Simulation summary

β-Si3N4(0001) with 6.0 OH and 6.0 NH per nm², O atom (bonded to N and Si of the surface; accepting an H bond from O) of adsorbed atomic O, coverage 0.67 per nm²; r2SCAN ΔSCF on r2SCAN+rVV10 geometries (remark: not checked against measurements; the surface is metastable, as it has a lower form; a bond of the surface opens; less sure, as electrons probably drifted into a level that the hole pulls down); shift in O 1s core ionisation energy relative to oxygen attached to 2 H in H2O gas: -1.34 eV; core-hole screening part of the O 1s CLS relative to O coordinated to 2 H in an isolated H2O molecule: -3.36 eV
Si(110) with an overlayer of SiO2, O atom (bonded to 2 Si at 1.61 to 1.64 Å with an angle of 149°; 2.4 Å from the defect's centre; 0.4 Å into the amorphous SiO2 from the interface) at interstitial H (charge +1; 0.6 Å into the Si from the interface) in a stack; r2SCAN ΔSCF on HSE06 geometries (remark: atoms' shifts narrowly missed their lab check; one small model of the interface); ΔEB(O 1s) relative to the same atom in the defect-free system: 0.78 eV